Formula  Symmetry  Functional  Result
Au1 La1 O1 Pb1  P4/nmm  optB86b-vdW  mass density 8.68 g/cm3; energy above the convex hull of competing phases 170 meV atom⁻¹; electronic density of states at the Fermi level N(E_F) 0.32 per eV per atom
V13O16  Cm  DFT (r2SCAN)  mass density 5.29 g/cm3; crystal binding energy relative to isolated atoms 6.05 eV/atom